DFT results

DFT-r2SCAN gives Sr$_{2}$Pt$_{5}$Au$_{5}$ (space group Pmmm) an absorption of a small sphere in water (400 to 700 nm) of 17 μm²/μm³ and an absorption of a small sphere in water (700 to 1350 nm) of 4.4 μm²/μm³.
DFT-r2SCAN predicts that Hf$_{2}$NiPt (space group Amm2) has an absorption of a small sphere in water (400 to 700 nm) of 16 μm²/μm³ and an absorption of a small sphere in water (700 to 1350 nm) of 4.9 μm²/μm³.
DFT-r2SCAN gives TiTa$_{3}$B$_{8}$ (space group P6/mmm) an absorption of a small sphere in water (400 to 700 nm) of 21 μm²/μm³ and an absorption of a small sphere in water (700 to 1350 nm) of 3.3 μm²/μm³.
DFT-r2SCAN gives Sc$_{3}$ZrB$_{8}$ (space group P6/mmm) an absorption of a small sphere in water (400 to 700 nm) of 12 μm²/μm³ and an absorption of a small sphere in water (700 to 1350 nm) of 13 μm²/μm³.